Calculated properties

An inhibitor layer of hexanethiol (bound by HexSH → C6H13S* + ½ H2) on Cu (111), bare (1.48 nm² supercell) was studied in optB88-vdW//r2SCAN+rVV10 (remark: r2SCAN+rVV10 missed its lab check on layers' densities and losses), where its mean reaction energy of the molecules added between 0 and 0.7 per nm² equals -1.51 eV, its mean reaction energy of the molecules added between 0.7 and 1.3 per nm² equals -1.63 eV, its mean reaction energy of the molecules added between 1.3 and 2 per nm² equals -1.85 eV, its mean reaction energy of the molecules added between 2 and 2.7 per nm² equals -1.56 eV, its mean reaction energy of the molecules added between 2.7 and 3.4 per nm² equals -1.71 eV and its mean reaction energy of the molecules added between 3.4 and 4 per nm² equals -1.79 eV.